DFT results

1. diamond cubic Si (Fd-3m), interstitial rhenium (Re_i), ground-state configuration in each charge state: DD-r²SCAN principal value of the isotropic elastic dipole tensor, P, for q = 0 (positive = expansive) 0.1 eV
2. aq. reaction producing SiHF2(OH) + SiH4 from SiHF2(SiH3) + H2O, 1 M in pure H2O, no dissociation, no explicit solvent waters: ωB97M-V/SMD//B3LYP-D4 (remark: checked against only a few measurements) Gibbs free energy change for the reaction at 25 °C -135.7 kJ/mol, ΔE_elec of reaction -121.0 kJ/mol
3. polar orthorhombic (Pca21) HfO2 with V on 3.12% of the cation sites and N on 1.56% of the anion sites, zero stress, single Hf31VO63N SQS, lowest-energy unconstrained switching path found, 32 f.u. reversed: r²SCAN+rVV10 (remark: not checked against measurements) polarization switching barrier 60.2 meV per formula unit
4. InP (F-43m), ordered S-for-P substitution (1 per 8 P sites), electrically neutral F-43m cell of In8P7S, shear loading along [11-2] on (111), fully relaxed apart from the imposed shear: r²SCAN true stress in shear at 42% strain 3.09 GPa, true stress in shear at 43.9% strain 3.11 GPa, true stress in shear at 45.5% strain 3.10 GPa, true stress in shear at 47.2% strain 3.00 GPa, true stress in shear at 49% strain 2.80 GPa
5. elementary step CNC(CH3)(O)NC* + * → CH3C(O)NC* + CN* on Rh(111): RPBE//rev-vdW-DF2 forward barrier Ea,fwd, referenced to the adsorbed reactant 0.03 eV
6. SiF* ⟶ F* + Si* dissociation on the Si-terminated (110) facet of Mo5Si3: RPBE//rev-vdW-DF2 (remark: not checked against measurements) ΔE_rxn (species adsorbed separately) 0.45 eV
7. hexagonal Mg2Ni (P6222), geometry optimized at the r²SCAN level: LAK ballistic conductance per unit area across the (0001) plane 0.576 ×10¹⁵ S/m², ballistic conductance per unit area across the (10-10) plane 0.455 ×10¹⁵ S/m², ballistic conductance per unit area across the (11-20) plane 0.461 ×10¹⁵ S/m², ballistic conductance per unit area across the (10-11) plane 0.469 ×10¹⁵ S/m²
8. gas-phase dissociative ionization e⁻ + Pd(allyl)(NH2) → Pd(NH2) + allyl⁺ + 2 e⁻: ωB97M-V//ωB97X-D3(BJ) (remark: not checked against measurements; unsure, as CCSD(T) disagrees) thermodynamic threshold (T = 0 K) 10.52 eV
9. amorphous indium-gallium oxide (1:5 In:Ga), Ga atom (bonded to 4 O; to 5 O without the defect; 2.26 Å from the defect) at an O vacancy (charge 0; the missing O was bonded to 3 Ga; nearest metals Ga at 1.5 Å, Ga at 1.6 Å, Ga at 2.3 Å, In at 3.1 Å and Ga at 3.4 Å): r²SCAN (remark: such values missed their lab check; a learned potential made the glass) ⁷¹Ga quadrupolar coupling constant C_Q 22.0 MHz, ηQ 0.22
10. CH2NH(a) → CHNH(a) + H(a) on CoSi(100)-Co/Si: harmonic transition-state theory on rev-vdW-DF2 (remark: this method missed its lab check on barriers) log10 kf(200 °C) in s⁻¹ 6.2, log10 kf(300 °C) in s⁻¹ 7.5, log10 kf(400 °C) in s⁻¹ 8.4, log10 kb (s⁻¹ per site, unit coverages) at 300 °C 10.6, log10 of the reactive sticking coefficient at 300 °C 0.0
11. restructured a-SiO2 with F after substituting 2 F for each of 2.8 O atoms per nm², 1.45 nm² supercell: r²SCAN+rVV10 (remark: from a provisional projection; one patch of a glass that a learned potential made) mean ICOHP per F-Si bond, added F with 1 Si neighbors -9.12 eV, ICOBI_avg (F–Si) for added F with 1 F–Si bonds 0.68
12. CuAu-ordered GaAlAs2 (P-4m2), Ti on Ga's site, an ordered alloy, with the pure elements as reservoirs: r²SCAN with HSE06 band edges (remark: not checked against measurements) formation energy ΔEf with the Fermi level at the center of the bandgap 0.43 eV, q minimizing the formation energy E_f(q) at EF = Eg/2 above the VBM 0.00 e
13. product complex of the gas-phase ligand exchange Ti(N(CH3)2)3Cp + BH3 → TiH(N(CH3)2)2Cp + BH2N(CH3)2, spin singlet: PW6B95-D3(BJ)//ωB97X-D3(BJ) (remark: not checked against measurements) 298 K enthalpy referenced to the isolated reactants -171.1 kJ/mol
14. amorphous gallium-zinc oxide (5:1 Ga:Zn), O atom (bonded to 2 Ga and 1 Zn; to 3 Ga and 1 Zn without the defect; 2.58 Å from the defect) at an O vacancy holding one H (charge +1; as H on metal; the missing O was bonded to 2 Ga and 2 Zn; nearest metals Ga at 1.9 Å, Zn at 2.0 Å, Zn at 2.3 Å, Ga at 2.4 Å and Ga at 3.2 Å): LAK on r²SCAN geometries (remark: such values missed their lab check; a learned potential made the glass) NQCC C_Q for ¹⁷O 4.63 MHz
15. Ru(0001) (clean surface), methoxo(methyl)bis(methylcyclopentadienyl)hafnium adsorbed on a full inhibitor layer of bis(dimethylamino)dimethylsilane (bound by SiMe2(NMe2)2 → SiC6H17N2* + ½ H2; 1.9 per nm²), surface cell area 1.57 nm²: optB88-vdW//r²SCAN+rVV10 (remark: not checked against measurements) molecular adsorption energy (negative if bound) -1.01 eV
16. substrate-free HfO2 film with a thickness of 6 cation layers, cut parallel to the (100) plane of the polar Pca21 crystal, polar axis [001], 2 added O (peroxo) per side per 25 Å² cell: HSE06 on r²SCAN+rVV10 geometries (remark: not checked against measurements; the k-mesh can miss a band edge) depth of the bulk conduction band minimum below the mean vacuum level of the two faces 3.85 eV
17. monoclinic ZrO2, space group P21/c, doped with thulium (18.8% of cation sites) and containing 4.69% compensating oxygen vacancies, fully relaxed Zr26Tm6O61 supercell, one special quasi-random structure: GGA-PBEsol (remark: not checked against measurements; the monoclinic phase is strongly distorted) ⟨ε∞⟩ 5.03
18. clean C54-TiSi2(001) slab, surface Si atom (bonded to 2 Si and 4 Ti, and to C of the adsorbate; level with the adsorbate-free surface's top heavy atom) beside intact adsorbed HCOOH, areal coverage of 0.64 per square nanometer: r²SCAN ΔSCF on r²SCAN+rVV10 geometries (remark: its lab check passed, but had no case like this; the thin slab distorts; the surface is metastable, as it has a lower form) Si 2p3/2 XPS peak position on a Fermi-referenced binding-energy scale calibrated with one measured line 99.29 eV, Si 2p3/2 core-level shift with respect to the substrate line 0.32 eV, Si 2p3/2 XPS shift due to initial-state effects, measured from the substrate's own peak 0.26 eV, final-state contribution to the Si 2p3/2 core-level shift relative to the substrate peak 0.06 eV
19. orthorhombic NiSi (Pnma), isolated [100] wire in vacuum, 0.64 nm in diameter,, wire stoichiometry Ni7Si7, 14-atom 1D unit cell, axial current, 300 K, resolved by projection on spheres around the atoms: r²SCAN (remark: partly reconstructed from the ideal cut; magnetic here, unlike the bulk, perhaps spuriously; functionals differ widely on its moments; another spin state competes) proportion of the total ballistic conductance G_bal on atoms with reduced coordination 98.0 %
20. atomic Cl adsorbed on Si-terminated ZrSi2(021) (axes c < a < b): RPBE//rev-vdW-DF2 (remark: the same calculation in rev-vdW-DF2 missed its lab check) adsorption energy (negative values indicate binding) -3.43 eV, E_f (vs. HCl(g), H2(g)) -1.23 eV
21. amorphous Ga-Zn oxide (Ga:Zn = 2:1), Ga atom (neighbours O at 1.81, 1.84 and 1.92 Å; H at 1.57 Å; nearest metal Zn at 2.94 Å; 1.57 Å from the defect) at an O vacancy holding one H (charge -1; as H on metal; the missing O was bonded to 2 Ga and 1 Zn; nearest metals Ga at 1.4 Å, Zn at 1.5 Å, Ga at 2.1 Å, Zn at 3.1 Å and Ga at 3.3 Å): r²SCAN (remark: such values missed their lab check; a learned potential made the glass; metals trap two of the electrons, and in HSE06 such forms are almost never as stable as charge +1) ⁷¹Ga quadrupolar coupling constant C_Q -22.7 MHz, ηQ 0.69
22. the gas-phase dissociation MoO2F → MoO2 + F: CCSD(T)//ωB97X-D3(BJ) (remark: not checked against measurements; some of this molecule's thresholds have a large triples correction) BDE(0 K) 5.91 eV
23. reaction CH3* → CH2* + H* on Al-terminated θ-CuAl2(001) precovered with 8.2 CH3 per nm², supercell area of 1.46 nm²: harmonic transition-state theory on RPBE//rev-vdW-DF2 (remark: the surface itself rearranges; the layer rearranges into a higher form than its reference, and a lower one may exist) log10 kf(200 °C) in s⁻¹ -3.9, log10 kf(300 °C) in s⁻¹ -1.0, log10 kf(400 °C) in s⁻¹ 1.1, log10 kb (s⁻¹ per site, unit coverages) at 300 °C 0.0
24. fcc Ni, substitutional silicon impurity (Si_Ni): RPBE (remark: this method missed its lab check) ΔEf at a hydrostatic volume change ΔV/V0 = -1.5% -13 meV, ΔEf at a hydrostatic volume change ΔV/V0 = +1.5% 13 meV, E_f(ε) − E_f(0) for biaxial strain ε = -2% in the (111) plane -32 meV, E_f(ε) − E_f(0) for biaxial strain ε = +2% in the (111) plane 19 meV, change in defect formation energy at -1% strain under uniaxial stress along [100] -3 meV, change in defect formation energy at +1% strain under uniaxial stress along [100] 2 meV